Within r2SCAN, ScGe$_3$N$_5$ (space group P6$_3$/mmc) is found to have a formation energy from the elements of -0.30 eV per atom.

Sc$_2$Ni$_2$O$_5$ (space group P$\bar{3}$m1) was studied in r2SCAN+U, where its maximum local moment m$_{max}$ equals 1.69 Bohr magnetons, its net magnetization equals 0.00 T and its energy of the lowest non-ferromagnetic order relative to the ferromagnetic state equals -47 meV per magnetic atom.

Mo$_2$Te$_3$ (space group P$\bar{1}$) was studied in r2SCAN+rVV10, where its formation energy from the elements equals -0.26 eV per atom.

Within r2SCAN, RuCo$_2$Tc (space group P3m1) is found to have a crystal density of 10.48 g/cm^3, an energy of cohesion of 5.38 eV per atom and a DOS at E$_F$ of 0.787 per eV per atom.

Within r2SCAN, Ni$_9$Ba (space group P$\bar{3}$) is found to have a compression modulus of 62 GPa.

Cr$_2$La$_2$B$_3$ (space group C2/m) was studied in r2SCAN, where its maximum local moment m$_{max}$ equals 1.96 Bohr magnetons, its net magnetization equals 0.00 T, its magnitude of the spin polarization at the Fermi level equals 0.00 % and its energy of the lowest non-ferromagnetic order relative to the ferromagnetic state equals -94 meV per magnetic atom.

Y$_3$N (space group P$\bar{3}$m1) was studied in r2SCAN, where its formation energy from the elements equals -0.96 eV per atom.

Within r2SCAN, SrZn (space group Cmcm) (remark: the magnetic order is undecided) is found to have a maximum local moment m$_{max}$ of 0.03 Bohr magnetons, a net magnetization of 0.03 T and a magnitude of the spin polarization at the Fermi level of 3 %.

Within LDA, CaCuBi (space group P63/mmc) (compare: mixture) is found to have a computed E$_g$ (LDA) of 0.00 eV.

Within r2SCAN, the (0001) facet of PdMn$_3$ (space group P6$_3$/mmc) is found to have an E$_{surf}$ of 1.52 J m-2.

Ru$_3$Fe$_3$La$_2$CaSi$_6$ (space group I$\bar{4}$m2) (double counting: fixed, bands: r2scan, kelvin: 600) was studied in r2SCAN+DMFT at 600 K with a fixed double counting, paramagnetic, where its gap in the paramagnetic DMFT spectral function equals 0.0 eV, its largest dynamically screened local magnetic moment along a single axis in the paramagnetic phase (DMFT) equals 0.88 Bohr magnetons and its maximum instantaneous local moment along a single axis (DMFT) equals 1.91 Bohr magnetons.

VIrO$_3$ (space group P$\bar{3}$1m) was studied in r2SCAN (remark: the magnetic order is undecided), where its maximum local moment m$_{max}$ equals 0.67 Bohr magnetons, its net magnetization equals 0.11 T, its magnitude of the spin polarization at the Fermi level equals 76 % and its energy of the lowest non-ferromagnetic order relative to the ferromagnetic state equals 4 meV per magnetic atom.

Within r2SCAN, Sr2GaSnN3 (space group Pnma) is found to have a crystal density of 5.81 g/cm^3 and an energy of cohesion of 4.06 eV per atom.

Within r2SCAN, TcOsSrNaO$_6$ (space group R3) is found to have a maximum local moment m$_{max}$ of 1.38 Bohr magnetons and a net magnetization of 0.00 T.

Within r2SCAN+rVV10, the (110) facet of SnSiS$_3$ (space group C2/m) (remark: perhaps lowered by a distortion) is found to have an E$_{surf}$ of 0.27 J m-2.

Within r2SCAN with spin-orbit coupling, self-consistent, Fe$_3$Ge (space group Immm) is found to have a self-consistent r2SCAN magnetocrystalline anisotropy constant K of 0.54 MJ/m³ and a MAE per magnetic atom (r2SCAN, self-consistent) of 0.056 meV.

Al$_5$BeRh$_6$ (space group P4/mmm) was studied in r2SCAN, where its G-modulus equals 123 GPa and its modulus of elasticity in tension equals 311 GPa.

Within r2SCAN+rVV10, VFe$_3$S$_4$ (space group P6$_3$mc) is found to have a compression modulus of 93 GPa.

silver niobium oxide (space group C2/m) was studied in r2SCAN, where its G-modulus equals 22 GPa and its modulus of elasticity in tension equals 59 GPa.

Within r2SCAN, CsTe$_3$I (space group C2/m) is found to have a crystal density of 4.41 g/cm^3, a decomposition energy ΔE$_d$ (compound minus competing phases) of 67 meV/atom and an energy of cohesion of 2.40 eV per atom.

Within r2SCAN, Tl$_2$RuLa$_5$ (space group Pbam) is found to have a magnetization M of 0.00 μ_B/atom.

Within r2SCAN, Al$_2$Ag$_3$La$_3$ (space group P2$_1$/m) is found to have a decomposition energy ΔE$_d$ (compound minus competing phases) of 21 meV/atom, an energy of cohesion of 3.82 eV per atom and a DOS at E$_F$ of 0.63 per eV per atom.

The (01$\bar{1}$2) facet of Mn$_6$O$_6$TeF$_6$ (space group R$\bar{3}$) was studied in r2SCAN, where its E$_{surf}$ equals 0.67 J m-2.

Within r2SCAN+U+rVV10, NiW2O7 (space group Cc) is found to have a formation energy from the elements of -2.00 eV per atom.